Simulation summary

h-BN in P6₃/mmc, #194, V_B–V_N, spin-1/2 center in the -1 charge state, approximate point group C2v, lattice fixed to experiment by DD-PBE0 on HSE06 geometries -> net spin on all the B atoms 0.01 electrons, net spin on all the N atoms 0.99 electrons
3C-SiC in F4̄3m, #216, B_Si center, S = 1/2 defect in 3C, Q = 0, ~C_3v by DD-PBE0 on HSE06 geometries -> net spin on all the B atoms 0.03 electrons, net spin on all the C atoms 0.90 electrons, net spin on all the Si atoms 0.07 electrons
α-quartz SiO₂, B_Si–Sn_Si, charge state 0, total spin 1/2, approximate point group C1 by r2SCAN on HSE06 geometries -> net spin on all the B atoms -0.02 electrons, net spin on all the O atoms 1.02 electrons, net spin on all the Si atoms 0.00 electrons, net spin on all the Sn atoms 0.00 electrons
c-Si, B_Si–Crᵢ, defect charge 0, electron spin 5/2, point symmetry close to C_3v by DFT-HSE06 -> net spin on all the B atoms 0.07 electrons, net spin on all the Cr atoms 3.85 electrons, net spin on all the Si atoms 1.09 electrons